Calculated properties

Crystal	Case	Theory	Remark	Vacuum-aligned lowest empty level of the slab after reaction and purge of any gaseous product [eV]
Si(100)-(2×1), with one H on each dimer atom	reaction Si-H* + AlMe2Cl → Si-AlMeCl* + CH4 (ligand exchange on a hydrogen-ended surface), 1.18 nm² cell	r2SCAN+rVV10	its k-points omit Γ, so the gap may be too wide	-3.49